Formula & Space group & System & Theory & Remark & Result & experiment \\
\hline
W$_{2}$Ti & No. 63 & - & LAK & - & density of states within about 0.2 eV of the Fermi energy 0.827 states/eV per atom & - \\
ScTiAl$_{6}$ & No. 225 & - & PET-OMAD-S (machine-learned potential) & - & transverse wave speed c$_{T}$ in a polycrystalline solid 4.347 km/s; elastic-constant Debye temperature T$_{D}$ 567.9 K & - \\
ordered Cs$_{0.75}$Rb$_{0.25}$Te & No. 6 & - & PBEsol & - & electron band mass 0.92 mₑ & - \\
Cd3S2Te & R3m & - & Stillinger-Weber (force field) & - & V/N 27.6 Å³/atom & - \\
Na$_{2}$LiSb & No. 216 & - & optB88-vdW & without LO-TO splitting & top zone-centre optical mode 245 1/cm & - \\
Sr$_{3}$Lu$_{4}$O$_{9}$ & No. 146 & - & PBEsol & - & V/N 15.2 Å³/atom & - \\
Ag$_{3}$CuCl$_{4}$ & No. 121 & +3.6% biaxial strain in the (100) plane & MACE-MPA-0 (machine-learned potential) & without LO-TO splitting & top zone-centre optical mode 211 1/cm & - \\
Sr$_{2}$RuRhFe$_{2}$Si$_{4}$ & No. 21 & - & PBEsol+DMFT & - & theoretical band gap 0.00 eV & - \\
tetragonal zircon BiVO$_{4}$ & - & - & WC & - & theoretical band gap 2.50 eV & - \\
Zr2RuSi2 & P4/mbm & - & PBEsol & - & room-temperature resistivity 47.5 uOhm cm & - \\
hexagonal Mn$_{3}$Ge & No. 194 & +2.4% biaxial strain in the (0001) plane, other dimensions held & PBEsol & - & net magnetization 1.18 μB per atom & unstrained Mn3Ge (D0_22, I4/mmm): saturation moment per atom 0.23 μB (298 K, composition Mn3.4Ge) \\
Tl$_{2}$HgSiSe$_{4}$ & No. 121 & +3% biaxial strain in the (100) plane & PET-OMat-S (machine-learned potential) & - & V/N 29.8 Å³/atom & - \\
ordered SnCdSe$_{1.5}$Te$_{0.5}$ & No. 6 & - & SevenNet-l3i5 (machine-learned potential) & doubtful: it relaxed to a cell whose proportions differ from the given one's by over 8%; without LO-TO splitting & top zone-centre optical mode 141 1/cm & - \\
Sr$_{2}$ScAlO$_{6}$ & No. 225 & - & PBEsol & without LO-TO splitting & top zone-centre optical mode 723 1/cm & - \\
InAl$_{2}$NP$_{2}$ & No. 44 & - & r2SCAN & doubtful: two programs disagree under PBEsol & hole conductivity effective mass (directional harmonic mean) 0.330 mₑ & - \\
ordered Cs$_{0.5}$Rb$_{0.5}$MgSb & No. 99 & - & PET-MAD-S 1.6 (machine-learned potential) & - & V/N 35.2 Å³/atom & - \\